Q: What does HSE06 on r2SCAN geometries give for an O atom (bonded to 3 In and 1 Ga at 2.11 to 2.22 Å) in amorphous indium gallium zinc oxide with an atomic ratio of In:Ga:Zn = 2:3:1 (melt-quench model no. 3, without defects) (remark: such values missed their lab check; a learned potential made the glass; the sign means little, as η is near 1)?
A: The quadrupole coupling C_Q of ¹⁷O is 2.43 MHz.